rhombohedral Li2TaNbO6 (R-3) ((0001) biaxial strain, ε = -1%) was studied in PET-OMat-S (machine-learned potential), where its mean atomic volume equals 10.8 A^3/atom.